In the lab, LaMg (Pm-3m) shows a = 3.965 Å (CsCl type, 298 K).
Task: estimate the GGA-PBEsol result for B2 LaMg.
Answer: a-axis length 3.905 Å, ρ 4.550 g/cm^3 and average nearest-neighbor distance 3.382 Å